First-principles data

Fe2RuIr8 (C2/m) by DFT-HSE06 (remark: not the ground state) → net spin moment 0.59 μB per atom
(001) KSmF₄ surface (Pnma, No. 62), 15.3 Å film by DFT-r2SCAN (remark: doubtful: it includes the strain energy of another functional's geometry) → γ_surf 0.48 J m-2